revPBE run on YScInN3 (Cmcm) (remark: doubtful: it includes the strain energy of another functional's geometry) finished: energy relative to the ordered I4mm structure = -4.764 meV/atom
rigid-ion Morse (force field) run on BaO₆SrTi₂ (#123), ordering with P4/mmm symmetry, 67% of pairs unlike (remark: doubtful) finished: energy relative to the ordered I4mm structure = -3.006 meV/atom